Calculated properties

(111)-oriented HfMoTc2 surface (Fm-3m, #225) / r²SCAN / surface formation energy 3.13 J m-2
CuMn2Pd6 (P42/mnm, #136) / r2SCAN+rVV10, for the best-conducting or the mean polarisation / first plasmon energy Ep (best-conducting or mean polarisation) 8.07 eV
(01-18)-oriented CdHgSSe surface (R3m, #160) / r²SCAN / surface formation energy 0.30 J m-2
Hg2ZnSe3 (Cc) / r2SCAN+rVV10 / shear modulus of elasticity 17 GPa / Young's modulus E 47 GPa
Cd3Mg2S4Te (Cmc21, #36) / HISS / calculated HISS band gap 2.92 eV / calculated excess of the smallest direct bandgap over the fundamental bandgap at the HISS level 0.02 eV
L12 Co3Ta (Pm-3m, #221) / r²SCAN / E_f -0.08 eV per atom
Ga6Li5 (Cmmm, #65) / r²SCAN / density 4.21 g cm⁻³ / energy relative to the most stable decomposition products 79 meV atom⁻¹ / atomization energy per atom 2.55 eV per atom / DOS at EF 0.23 per eV per atom
Mn2W3 (P4/mmm, #123) / r²SCAN / density 15.29 g cm⁻³ / energy relative to the most stable decomposition products 236 meV atom⁻¹ / atomization energy per atom 5.84 eV per atom / DOS at EF 0.84 per eV per atom
GeMgO3 (P21/c, #14), temperature: 300 / Boltzmann equation in PET-MAD, on a structure that the potential relaxed and DFT didn't / relative coherence contribution to the lattice thermal conductivity at 300 K (BTE, machine-learned potential) 8.00 % / 4ph share of the total scattering rate of heat-carrying phonons at 300 K (phonon BTE with an ML potential) 3.7 % / Λ50 at 300 K (phonon BTE, MLIP) 55.8 nm / lattice thermal conductivity κa at 300 K (Boltzmann transport, ML potential) 8.29 W/mK / MLIP-BTE κl ∥ b at 300 K 6.29 W/mK / phonon thermal conductivity along the c axis at 300 K from the BTE with an ML potential 9.92 W/mK
Cu2ZnSiSe4 (Pmn21) / r²SCAN / calculated direct band gap 0.91 eV; vs measured: smallest direct gap = 2.35 eV (wurtz-stannite, 300 K)
CuPd4 (I4/m, #87) / r²SCAN / V/N 14.3 Å^3/atom
Ba3Hf2O7 (I4/mmm) / PBE0 / calculated band gap 5.94 eV
(010)-oriented Ag10Al2Ca surface (Fmmm, #69) / r²SCAN / surface formation energy 1.01 J m-2
LaSiTe3 (P21/c) / Meep, on r2SCAN with the gap of HSE06 / metalens zone efficiency at 365 nm 11.4 %
Al7Cu16Tm6 (Fm-3m, #225) / r2SCAN, Reuss's bound at 300 K / BR (300 K, r2SCAN) 103.7 GPa
AcO4Ta (Cmc21, #36) / HSE06 / calculated direct band gap 4.78 eV